Simulation summary

r²SCAN gives C14 ScFe₂ a volumetric mass density of 5.93 g/cc, a decomposition energy ΔE_d (compound minus competing phases) of 18 meV per atom, an atomisation energy per atom of 4.60 eV/atom and a DOS at E_F of 0.69 per eV per atom.